Simulation summary

HSE06-D3(BJ)//r²SCAN+rVV10 gives the reaction SiH4(g) → SiH3* + H* (dissociative adsorption; SiH3 goes to the Ge atom and H to the Si atom) at neighbouring atoms of two dimers in one row (bare Si and bare Ge) on clean silicon (001) surface with a 2×1 reconstruction (2.36 nm² cell) (remark: not checked against measurements) an energy of adsorption before reaction, with negative values for bound states of -0.54 eV.